Calculated properties

uncovered (110) face of tungsten, surface W atom (bonded to H and 10 W, and to C and Al of the adsorbate; 0.1 Å above the adsorbate-free surface's top heavy atom) beside intact adsorbed AlMe3, θ = 0.88 nm⁻² by r2SCAN ΔSCF on r2SCAN+rVV10 geometries (remark: its lab check passed, but had no case like this; at best metastable, as a reacted form is lower) -> binding energy of the W 4f7/2 photoemission line (zero at the Fermi level, calibrated using one measured line) 31.27 eV, W 4f7/2 CLS relative to the substrate component -0.12 eV, W 4f7/2 initial-state shift vs. the substrate line 0.04 eV, final-state contribution to the W 4f7/2 core-level shift relative to the substrate peak -0.16 eV